First-principles data

Q: What does harmonic transition-state theory on optB88-vdW//rev-vdW-DF2 give for the decomposition of chemisorbed or physisorbed CH2CHCH2 to surface-bound CH2CHCH and H on Al/Ir-terminated IrAl(110) (remark: the same calculation in rev-vdW-DF2 missed its lab check on barriers)?
A: The log10 of the forward rate constant in s⁻¹ (200 °C) is 4.4, the log10 of the forward rate constant in s⁻¹ (300 °C) is 6.0, the log10 of the forward rate constant in s⁻¹ (400 °C) is 7.1 and the log10 of the backward rate constant in s⁻¹ (300 °C, per site at unit coverages) is 6.6.

Task: estimate the harmonic transition-state theory on rev-vdW-DF2 result for the elementary step Al(CH3CH(CH2)CH3)I* → CH3CH(CH2)CH3* + AlI* on Al3Ta(110) (Al termination) (remark: this method missed its lab check on barriers).
Answer: log10 of the forward rate constant in s⁻¹ (200 °C) 5.2, log10 of the forward rate constant in s⁻¹ (300 °C) 6.5 and log10 of the forward rate constant in s⁻¹ (400 °C) 7.3

Q: What does harmonic transition-state theory on rev-vdW-DF2 give for the dissociation of adsorbed CH3NHC into adsorbed CH3NC and H on Ni(111) (remark: this method missed its lab check on barriers)?
A: The log10 of the forward rate constant in s⁻¹ (200 °C) is 0.6, the log10 of the forward rate constant in s⁻¹ (300 °C) is 2.7, the log10 of the forward rate constant in s⁻¹ (400 °C) is 4.2 and the log10 of the backward rate constant in s⁻¹ (300 °C, per site at unit coverages) is 1.5.

Task: estimate the harmonic transition-state theory on RPBE//rev-vdW-DF2 result for the reaction CH3CHCHC* → CH3CCHC* + H* on Ni/Si-terminated NiSi(111).
Answer: log10 of the forward rate constant in s⁻¹ (200 °C) 5.9, log10 of the forward rate constant in s⁻¹ (300 °C) 7.2, log10 of the forward rate constant in s⁻¹ (400 °C) 8.1 and log10 of the backward rate constant in s⁻¹ (300 °C, per site at unit coverages) 2.3

Q: What does harmonic transition-state theory on RPBE//rev-vdW-DF2 give for the reaction TiCl4* + SiCl3* → TiCl3* + SiCl4* on Si-terminated C54-TiSi2(111) (remark: further bonds break past the saddle)?
A: The log10 of the forward rate constant in s⁻¹ (200 °C, per site at unit coverages) is 4.0, the log10 of the forward rate constant in s⁻¹ (300 °C, per site at unit coverages) is 5.5, the log10 of the forward rate constant in s⁻¹ (400 °C, per site at unit coverages) is 6.7 and the log10 of the backward rate constant in s⁻¹ (300 °C, per site at unit coverages) is 3.6.

Task: estimate the harmonic transition-state theory on optB88-vdW//rev-vdW-DF2 result for the dissociation step *CCHC → *CHC + *C on the (0001) facet of Ru (remark: the same calculation in rev-vdW-DF2 missed its lab check on barriers).
Answer: log10 of the forward rate constant in s⁻¹ (200 °C) 3.9, log10 of the forward rate constant in s⁻¹ (300 °C) 5.6, log10 of the forward rate constant in s⁻¹ (400 °C) 6.8 and log10 of the backward rate constant in s⁻¹ (300 °C, per site at unit coverages) 2.2

Q: What does harmonic transition-state theory on rev-vdW-DF2 give for the reaction CH3CH2CH2CH2* → CH3CH2CH2CH* + H* on Si-terminated CoSi2(111) (remark: this method missed its lab check on barriers)?
A: The log10 of the forward rate constant in s⁻¹ (200 °C) is 7.5, the log10 of the forward rate constant in s⁻¹ (300 °C) is 8.4, the log10 of the forward rate constant in s⁻¹ (400 °C) is 9.0 and the log10 of the backward rate constant in s⁻¹ (300 °C, per site at unit coverages) is 9.8.

Q: What does harmonic transition-state theory on rev-vdW-DF2 give for scission of surface-bound W(OH)F4 into surface-bound WF4 and OH on W(110) (remark: this method missed its lab check on barriers)?
A: The log10 of the forward rate constant in s⁻¹ (200 °C) is 10.7, the log10 of the forward rate constant in s⁻¹ (300 °C) is 10.9, the log10 of the forward rate constant in s⁻¹ (400 °C) is 11.1 and the log10 of the backward rate constant in s⁻¹ (300 °C, per site at unit coverages) is 6.8.

Q: What does harmonic transition-state theory on optB88-vdW//rev-vdW-DF2 give for the reaction Cu(dmap)2* → Cu(CH3N(CH3)CH2CH(CH2)O)(dmap)* + H* on Al-terminated θ-CuAl2(001) precovered with 15.9 Al per nm² (1.83 nm² cell, dmap: 1-dimethylamino-2-propoxide) (remark: the same calculation in rev-vdW-DF2 missed its lab check on clean surfaces' barriers; an adsorbed state may be short-lived; the surface itself rearranges; only an estimate, as no saddle converged; may be too fast, as any rise to the separated fragments isn't counted)?
A: The log10 of the forward rate constant in s⁻¹ (200 °C) is -11.3, the log10 of the forward rate constant in s⁻¹ (300 °C) is -7.4 and the log10 of the forward rate constant in s⁻¹ (400 °C) is -4.6.

Q: What does harmonic transition-state theory on r²SCAN+rVV10//rev-vdW-DF2 give for the reaction BC* → B* + C* on Ir(111) (remark: the same calculation in rev-vdW-DF2 missed its lab check on barriers)?
A: The log10 of the forward rate constant in s⁻¹ (200 °C) is 3.0, the log10 of the forward rate constant in s⁻¹ (300 °C) is 4.8, the log10 of the forward rate constant in s⁻¹ (400 °C) is 6.0 and the log10 of the backward rate constant in s⁻¹ (300 °C, per site at unit coverages) is 0.8.

Q: What does harmonic transition-state theory on RPBE//rev-vdW-DF2 give for the reaction Zn(C2H5)2* → Zn(C2H5)* + C2H5* on Rh(111) precovered with 6.0 Cl per nm² (1.01 nm² cell) (remark: may be too fast, as any rise to the separated fragments isn't counted; the reactant is unbound in this method, so this means little)?
A: The log10 of the forward rate constant in s⁻¹ (200 °C) is 11.3, the log10 of the forward rate constant in s⁻¹ (300 °C) is 11.6 and the log10 of the forward rate constant in s⁻¹ (400 °C) is 11.8.

Task: estimate the harmonic transition-state theory on optB88-vdW//rev-vdW-DF2 result for the dissociation of adsorbed BH2F into adsorbed BH2 and F on Mo(111) (remark: the same calculation in rev-vdW-DF2 missed its lab check on barriers).
Answer: log10 of the forward rate constant in s⁻¹ (200 °C) 12.1, log10 of the forward rate constant in s⁻¹ (300 °C) 12.3, log10 of the forward rate constant in s⁻¹ (400 °C) 12.4, log10 of the backward rate constant in s⁻¹ (300 °C, per site at unit coverages) 5.9 and log10 of the reaction probability per collision from the gas (300 °C) 0.0

Q: What does harmonic transition-state theory on rev-vdW-DF2 give for the reaction Al(C2H5)(acac)* → Al(acac)* + C2H5* on Al/Co-terminated CoAl(110) (acac: acetylacetonate) (remark: this method missed its lab check on barriers; the program warned about an electronic state)?
A: The log10 of the forward rate constant in s⁻¹ (200 °C) is 6.3, the log10 of the forward rate constant in s⁻¹ (300 °C) is 7.8 and the log10 of the forward rate constant in s⁻¹ (400 °C) is 8.9.

Task: estimate the harmonic transition-state theory on optB88-vdW//rev-vdW-DF2 result for SiICH2CHCH2 dissociation into CH2CHCH2 and SiI on the Si-terminated (011) surface of IrSi (lattice axes b < a < c) (remark: the same calculation in rev-vdW-DF2 missed its lab check on barriers).
Answer: log10 of the forward rate constant in s⁻¹ (200 °C) 3.9, log10 of the forward rate constant in s⁻¹ (300 °C) 5.6 and log10 of the forward rate constant in s⁻¹ (400 °C) 6.8

Task: estimate the harmonic transition-state theory on RPBE//rev-vdW-DF2 result for the reaction Ru(Me-amd)2* + H* → Ru(Me-amd)* + HMe-amd* on Ru/Si-terminated CsCl-type RuSi(110) (HMe-amd: N,N'-dimethylacetamidine, Me-amd: N,N'-dimethylacetamidinate) (remark: the barrier may be far too high, as the path may not begin at the reactant's lowest pose; DFT didn't follow the whole path).
Answer: log10 of the forward rate constant in s⁻¹ (200 °C, per site at unit coverages) -10.7, log10 of the forward rate constant in s⁻¹ (300 °C, per site at unit coverages) -6.7, log10 of the forward rate constant in s⁻¹ (400 °C, per site at unit coverages) -3.9 and log10 of the backward rate constant in s⁻¹ (300 °C, per site at unit coverages) -8.3

Q: What does harmonic transition-state theory on RPBE//rev-vdW-DF2 give for Si–Cl bond cleavage in SiCl* to form Si* and Cl* on Si-terminated PtSi(011) (axis convention b < a < c)?
A: The log10 of the forward rate constant in s⁻¹ (200 °C) is 7.8, the log10 of the forward rate constant in s⁻¹ (300 °C) is 8.6, the log10 of the forward rate constant in s⁻¹ (400 °C) is 9.2 and the log10 of the backward rate constant in s⁻¹ (300 °C, per site at unit coverages) is 5.4.

Q: What does harmonic transition-state theory on RPBE//rev-vdW-DF2 give for the surface reaction AlClI* → AlI* + Cl* on the Al-terminated γ-TiAl(110) surface?
A: The log10 of the forward rate constant in s⁻¹ (200 °C) is 9.1, the log10 of the forward rate constant in s⁻¹ (300 °C) is 9.7, the log10 of the forward rate constant in s⁻¹ (400 °C) is 10.2 and the log10 of the backward rate constant in s⁻¹ (300 °C, per site at unit coverages) is 11.5.

Task: estimate the harmonic transition-state theory on rev-vdW-DF2 result for CH2CCH(a) → CH2C(a) + CH(a), Al3Sc(111), Al/Sc termination (remark: this method missed its lab check on barriers).
Answer: log10 of the forward rate constant in s⁻¹ (200 °C) 3.7, log10 of the forward rate constant in s⁻¹ (300 °C) 5.4, log10 of the forward rate constant in s⁻¹ (400 °C) 6.6 and log10 of the backward rate constant in s⁻¹ (300 °C, per site at unit coverages) 7.0

Q: What does harmonic transition-state theory on r²SCAN+rVV10//rev-vdW-DF2 give for Br loss from SiH2Br* to give SiH2* and Br* on the Si-terminated (10-11) facet of hexagonal-phase MoSi2 (remark: the same calculation in rev-vdW-DF2 missed its lab check on barriers)?
A: The log10 of the forward rate constant in s⁻¹ (200 °C) is 12.0, the log10 of the forward rate constant in s⁻¹ (300 °C) is 12.1 and the log10 of the forward rate constant in s⁻¹ (400 °C) is 12.1.

Task: estimate the harmonic transition-state theory on optB88-vdW//rev-vdW-DF2 result for splitting of chemisorbed WOF4 into adsorbed WF4 and an oxygen adatom on Si-terminated WSi2(112) with the tetragonal structure (remark: the same calculation in rev-vdW-DF2 missed its lab check on barriers; a lower path, on which other bonds change too, may exist; only an estimate, as no saddle converged).
Answer: log10 of the forward rate constant in s⁻¹ (200 °C) -2.7, log10 of the forward rate constant in s⁻¹ (300 °C) -0.2, log10 of the forward rate constant in s⁻¹ (400 °C) 1.6 and log10 of the reaction probability per collision from the gas (300 °C) -10.7

Q: What does harmonic transition-state theory on rev-vdW-DF2 give for the reaction Ti(N(CH3)2)Cl2* → TiCl2* + N(CH3)2* on Al-terminated Al3Ti(110) (remark: this method missed its lab check on barriers)?
A: The log10 of the forward rate constant in s⁻¹ (200 °C) is 3.2, the log10 of the forward rate constant in s⁻¹ (300 °C) is 4.9, the log10 of the forward rate constant in s⁻¹ (400 °C) is 6.1 and the log10 of the backward rate constant in s⁻¹ (300 °C, per site at unit coverages) is 6.4.

Task: estimate the harmonic transition-state theory on r²SCAN+rVV10//rev-vdW-DF2 result for the reaction NbCp(CO)4* → NbCp(CO)3* + CO* on Si-terminated NbSi2(10-12) (remark: the same calculation in rev-vdW-DF2 missed its lab check on barriers).
Answer: log10 of the forward rate constant in s⁻¹ (200 °C) 8.8, log10 of the forward rate constant in s⁻¹ (300 °C) 9.6, log10 of the forward rate constant in s⁻¹ (400 °C) 10.1 and log10 of the reaction probability per collision from the gas (300 °C) 0.0

Task: estimate the harmonic transition-state theory on rev-vdW-DF2 result for the dissociation of adsorbed CCHCHCHCO into adsorbed CCHCCHCO and H on Co(0001) (remark: this method missed its lab check on barriers).
Answer: log10 of the forward rate constant in s⁻¹ (200 °C) 8.6, log10 of the forward rate constant in s⁻¹ (300 °C) 9.4, log10 of the forward rate constant in s⁻¹ (400 °C) 10.0 and log10 of the backward rate constant in s⁻¹ (300 °C, per site at unit coverages) 8.7

Q: What does harmonic transition-state theory on r²SCAN+rVV10//rev-vdW-DF2 give for the reaction Ta(HBr)(NH2)Br* → Ta(NH2)Br* + HBr* on N-terminated ε-TaN(10-11) (remark: the same calculation in rev-vdW-DF2 missed its lab check on barriers)?
A: The log10 of the forward rate constant in s⁻¹ (200 °C) is 11.6, the log10 of the forward rate constant in s⁻¹ (300 °C) is 11.7, the log10 of the forward rate constant in s⁻¹ (400 °C) is 11.9 and the log10 of the backward rate constant in s⁻¹ (300 °C, per site at unit coverages) is 7.6.